Ag₂F₄K [C2/c]
functional: r²SCAN
energy above hull: 26 meV/atom
cohesive energy: 3.21 eV/atom
density: 4.82 g/cm³

CsNaNpCl6 [P-31c]
functional: r2SCAN+U
energy above hull: 17 meV/atom
density: 3.01 g/cm³